Computed values

RPBE predicts that an isolated W adatom on a monolayer of Ag grown pseudomorphically on W(110) (remark: not checked against measurements; the clean slab's structure differs between functionals; the added element's arrangement is assumed) has a minimum activation energy for surface diffusion by hopping of 0.257 eV and an Ea for exchange with a surface atom of 0.382 eV. ωB97M-V//ωB97X-D3(BJ) predicts that gaseous TaCl5(NCMe) (name: (acetonitrile)pentachlorotantalum) has a weight of Ta-centered 5d orbitals in the relaxed anion's excess-electron orbital of 65 %, a weight of Cl-centered 3p orbitals in the relaxed anion's excess-electron orbital of 23 %, a weight of C-centered 2p orbitals in the relaxed anion's excess-electron orbital of 5 %, an excess-electron orbital weight outside the occupied free-atom shells (relaxed anion) of 7 % and an RMS radius of the excess-electron orbital in the relaxed anion of 1.9 Å. optB88-vdW//rev-vdW-DF2 predicts that the reaction CH2N* → CH2* + N* on Co(0001) (remark: the same calculation in rev-vdW-DF2 missed its lab check) has an intrinsic activation energy of the surface step, from the adsorbed reactant of 1.41 eV. HSE06 predicts that V_{O}–V_{O} in α-quartz SiO2 (charge -1, spin 1/2, about C2 symmetry, nucleus: O with 2 Si at 1.59 to 1.66 Å, 3.27 Å from the atom with the most spin, mean of 2 alike) has a l = 1 component of the spin population in the atom's PAW sphere of 0.002 electrons. DD-RSH-CAM predicts that the Cr_{i} defect in α-GaN (remark: a lower state may be missing; a further charge may be stable; this method missed its lab check) has a most positive thermodynamically stable charge state of 3 e and a lowest value of q among the stable charge states of 0.00 e. RPBE//rev-vdW-DF2 predicts that Rh(CH2CHCH2)3_ad → Rh(CH2CHCH2)2(CH2CCH2)_ad + H_ad on RhSi(011) (MnP-type, Si-terminated, axes b < a < c) (remark: this method puts whole depositions too far uphill) has a reaction energy with each species adsorbed separately of -0.26 eV. r2SCAN ΔSCF on HSE06 geometries predicts that a Hf atom (bonded to 6 O at 2.01 to 2.81 Å; 2.0 Å from the defect's centre; 4.8 Å into the amorphous HfO2 from the interface) at an O vacancy (charge 0; 5.5 Å into the amorphous HfO2 from the interface) in a stack of amorphous SiO2 with an amorphous HfO2 overlayer (remark: atoms' shifts narrowly missed their lab check; one small model of the interface; the frozen core made Hf's shifts 21% too large in test molecules) has a Hf 4f CLS vs. mean BE inside defect-free a-HfO2 of -1.16 eV. PW6B95-D3(BJ)//ωB97X-D3(BJ) predicts that the gas-phase abstraction Rh(acac)3 + H → Rh(CH3C(O)CHC(CH2)O)(acac)2 + H2 (acac: acetylacetonate) (remark: the same calculation in ωB97M-V missed its lab check on transition metals' reaction enthalpies) has a heat of reaction ΔH at 298 K of -41.9 kJ mol⁻¹. binary-encounter-Bethe (BEB) theory on Hartree-Fock orbitals with an ωB97M-V threshold gives gaseous ZnH(vinyl) (name: hydrido(vinyl)zinc) (remark: not checked against measurements) a total electron-impact ionization cross section at 70 eV of 8.05 Å², a total electron-impact ionization cross section at 100 eV of 7.88 Å², a total electron-impact ionization cross section at 200 eV of 6.48 Å², a total electron-impact ionization cross section at 500 eV of 4.07 Å² and a total electron-impact ionization cross section at 1000 eV of 2.58 Å². B2GP-PLYP-D3(BJ)//ωB97X-D3(BJ) gives the gas-phase dissociative ionization e⁻ + BMe(NEtMe) → B(NEtMe)⁺ + CH3 + 2 e⁻ (remark: not checked against measurements) a thermochemical onset at 0 K of 10.88 eV. RPBE//rev-vdW-DF2 predicts that the reaction Mo(NH3)F2* → Mo(NH2)(HF)F* on Mo/N-terminated β-Mo2N(001) has an intrinsic activation energy of the surface step, from the adsorbed reactant of 1.09 eV. RPBE//rev-vdW-DF2 gives the reaction Ru(C6H6)(tmm)* + O* → Ru(CH2C(CH)CH2)(C6H6)* + OH* on Ru(0001) (tmm: trimethylenemethane) a transition-state energy relative to the separately adsorbed reactants of 1.28 eV. rev-vdW-DF2//r2SCAN+rVV10 predicts that the reaction Al(HCOO)* + 2 F* → Al vacancy + AlF2(HCOO)(g) at a top Al atom (originally bonded to 2 O and 2 F) on a-Al2O3 surface, F surface density 7.2 nm⁻² (cell area 1.11 nm²) (remark: not checked against measurements; one patch of a glass that a learned potential made; the surface is metastable, as it has a lower form) has a ΔE_des of the etch product of 2.77 eV. ωB97M-V/SMD//B3LYP-D4 with 12 explicit outer waters and a learned potential's vibrations predicts that the aqueous conversion of [GeCl(H2O)2]⁺ (trigonal pyramidal, singlet) to [GeCl(H2O)3]⁺ (seesaw, singlet) (balanced by liquid water) (remark: not checked against measurements; unsure by about 10 kJ/mol) has a ΔG⦵ at 25 °C of 2.0 kJ mol⁻¹. LDA on r2SCAN+rVV10 geometries gives a free-standing HfO2 slab (parent phase: tetragonal P42/nmc, orientation: (100), cation layers: 8) (indexing cell: 3.6 × 3.6 × 5.2 Å, adsorbates: none) (remark: not checked against measurements) an energy of the parent bulk crystal relative to the bulk monoclinic (P21/c) phase of 114.6 meV per cation. harmonic transition-state theory on rev-vdW-DF2 predicts that Al(CH3)ClF(ads) → Al(CH3)Cl(ads) + F(ads) on Al-terminated Al3Ta(110) (remark: this method missed its lab check on barriers) has a base-10 logarithm of the forward reaction rate constant in s⁻¹ at 200 °C of 6.1, a base-10 logarithm of the forward reaction rate constant in s⁻¹ at 300 °C of 7.5, a base-10 logarithm of the forward reaction rate constant in s⁻¹ at 400 °C of 8.5, a base-10 logarithm of the per-site reverse rate constant in s⁻¹ at 300 °C and unit coverages of 13.1 and a log10 of the reactive uptake coefficient per gas-surface collision at T = 300 °C of 0.0. HSE06 (partly with r2SCAN force constants) + T-matrix and Boltzmann transport predicts that the Ta_{C} defect in 4H-SiC (4H structure, tantalum relaxes away from the quasi-cubic carbon site, net charge +1, 1 × 10^20 defects/cm^3, ignoring scattering by free carriers, mean over all directions) (remark: the same calculation in r2SCAN missed its lab check on dopants that give free carriers; the defect's scattering is probably a little low; from a small supercell, whose images affect the defect strongly) has a lattice contribution to the thermal conductivity at 200 K of 144 W/(m K), a lattice contribution to the thermal conductivity at 400 K of 85.5 W/(m K) and a lattice contribution to the thermal conductivity at 600 K of 65.8 W/(m K). transition-state theory on r2SCAN-D4//PBE0-D3(BJ) predicts that the gas-phase reaction MoO2(acac)2 + H2 → MoO2H(acac) + Hacac (acac: acetylacetonato) (remark: not checked against measurements) has a log10(k_obs/s⁻¹) under pseudo-first-order conditions, 100 Pa co-reactant, 200 °C of -11.3, a log10(k_obs/s⁻¹) under pseudo-first-order conditions, 100 Pa co-reactant, 300 °C of -8.6 and a log10(k_obs/s⁻¹) under pseudo-first-order conditions, 100 Pa co-reactant, 400 °C of -6.6. HSE06 on r2SCAN+rVV10 geometries gives m-phase ZrO2 (P21/c) with a germanium content of 6.25% of all cations (in-plane lattice fixed to the polar phase's (111) plane at +3% biaxial strain, most stable orientation of this phase, one Zr30Ge2O64 special quasirandom structure) (remark: not checked against measurements) a computed bandgap energy (counting any defect levels) of 5.0 eV. r2SCAN gives O segregated at the Σ9 (221)[1-10] symmetric tilt grain boundary in fcc Ir (solute on the Ir site 0.8 Å away from the interface plane, boundary area of 0.89 nm² per solute atom) (remark: this method missed its lab check; the solute relaxes over 1 Å off that site) a segregation energy ΔE_seg from a bulk Ir substitutional site (negative if bound) of -0.68 eV. HSE06 on r2SCAN+rVV10 geometries predicts that anatase TiO2 with 1 Ba for Ti and 1 O vacancy in 16 formula units (lowest arrangement found, stress-free, space group P1) (remark: not checked against measurements; the anatase cell is partly reconstructed) has a computed bandgap energy of 3.8 eV. r2SCAN (VASP) predicts that Y_Al at the (111) intrinsic stacking fault in Al (Fm-3m) (remark: not checked against measurements) has an E_seg at the site nearest the fault plane, negative for binding of -0.310 eV. HISS + transition-state theory with r2SCAN prefactors predicts that O vacancy in amorphous In–Ga–Zn–O with a cation ratio In:Ga:Zn of 3:1:2 (model 4 (168 atoms/cell)) (remark: a learned potential made the glass; not checked against measurements; corrected for the glass's own relaxation) has a trap-limited defect diffusivity at 100 °C as log10(D in cm²/s), EF at the CBM, trapping in charge state 0 of -27.8, a trap-limited defect diffusivity at 200 °C as log10(D in cm²/s), EF at the CBM, trapping in charge state 0 of -22.1, a trap-limited defect diffusivity at 300 °C as log10(D in cm²/s), EF at the CBM, trapping in charge state 0 of -18.3 and a trap-limited defect diffusivity at 400 °C as log10(D in cm²/s), EF at the CBM, trapping in charge state 0 of -15.7. ωB97M-V//ωB97X-D3(BJ) gives the product-side complex on the gas-phase ligand-exchange pathway from Ga(C2H5)3 + Al(CH3)3 to Ga(C2H5)2(CH3) + Al(C2H5)(CH3)2 (in the singlet electronic state) (remark: not checked against measurements) a H − H(separated reactants) at 298 K of -60.6 kJ mol⁻¹.